Simulation summary

Compound & Symmetry & Case & Theory & Electron affinity χ [eV] \\
\hline
Sr₂SiO₄ & P2₁/m & (100) surface, 10.4 Å thick film & SCAN+rVV10 & 1.88 \\